- BN (F-43m), Ag on B's site: DD-RSH-CAM (remark: this charge state isn't settled) shortest Ag–N separation, defect charge -2 1.94 Å, magnitude of the Ag displacement from its lattice site for defect charge -2 0.01 Å